First-principles data

Compound  Space group  Case  Theory  Remark  Result
YMg3N3 (0001)  P6_3/mmc  -  r2SCAN  may be polar  surface formation energy 1.73 J m-2
SrV4O9  P4/n  neutral oxygen vacancy defect (Va_O), O-rich conditions  r2SCAN+U  -  defect formation enthalpy ΔHf 4.29 eV
Ta3NbN4 (11-20)  P-6m2  -  r2SCAN  -  surface formation energy 3.25 J m-2
galena (PbS)  Fm-3m  -  a search for surface states (r2SCAN+rVV10)  -  calculated extent of unoccupied surface states into the band gap 0.00 eV; calculated band gap narrowing due to occupied surface states 0.00 eV; calculated total in-gap energy width of surface states 0.00 eV
NaGdAg3Ir3(SO4)8  C2  -  r2SCAN  the magnetic order is undecided  total magnetic moment per atom 0.15 μB per atom
Cs2Mg2SiSe  Pmma  -  HSE06  -  calculated bandgap 1.05 eV
Sc18Hf4Zn41  P3  -  r2SCAN  -  formation enthalpy -0.36 eV atom⁻¹
Na7Be8MnSiO4(AsO4)7  C2  (110) surface  r2SCAN  -  surface formation energy 0.73 J m-2
Sr4As2S  I-42d  -  the study of doping limits (r2SCAN, against HSE06's band edges)  -  VBM-referenced Fermi energy at the hole-doping limit 0.26 eV; n-type Fermi-level limit below EC 1.05 eV
CsSc2ZrTe2  P4/mmm  -  r2SCAN  -  largest site-resolved magnetic moment 0.96 μ_B; saturation magnetic polarisation Js 0.00 T; ferromagnetic stabilization energy relative to the lowest competing magnetic order -211 meV per magnetic atom
Pb4HfTi3O12  I4mm  -  the study of doping limits (r2SCAN, against HSE06's band edges)  -  VBM-referenced Fermi energy at the hole-doping limit 0.59 eV; n-type Fermi-level limit below EC 0.89 eV
CuAl2-type Mn2B  -  -  r2SCAN  -  largest site-resolved magnetic moment 2.62 μ_B; saturation magnetic polarisation Js 0.03 T; abs(P(EF)) 39 %; ferromagnetic stabilization energy relative to the lowest competing magnetic order -277 meV per magnetic atom